With r²SCAN with semicore states, we obtain for an O atom (bonded to 2 Ga and 2 Zn at 1.82 to 2.27 Å) in a-InGaZnO4 (quenched structure 2, no defects) (remark: such values missed their lab check; a learned potential made the glass) a ¹⁷O quadrupolar coupling constant C_Q of 4.31 MHz.